r2SCAN and r2SCAN+rVV10 predicts that iodyl fluoride (space group P212121) has a maximum polar LO phonon wavenumber of 856 cm-1. r2SCAN+U predicts that strontium nickelate (space group P63mc) has a maximum polar LO phonon wavenumber of 686 cm-1. r2SCAN and HSE06 predicts that Sr3CuIrO6 (space group C2/c) has a maximum polar LO phonon wavenumber of 631 cm-1. r2SCAN+U and HSE06 gives chromium(II) orthosilicate (space group Fddd) a maximum polar LO phonon wavenumber of 1022 cm-1. DFT (r2SCAN) predicts that W2CuBiO8 (space group P-1) has a maximum polar LO phonon wavenumber of 889 cm-1. DFT (r2SCAN) predicts that CrLiRbO4 (space group P63) has a maximum polar LO phonon wavenumber of 993 cm-1. DFT (r2SCAN) gives ScCuCaTe2Se (space group Cmcm) a maximum polar LO phonon wavenumber of 254 cm-1. DFT (r2SCAN) predicts that ScErS3 (space group Pnma) has a maximum polar LO phonon wavenumber of 406 cm-1.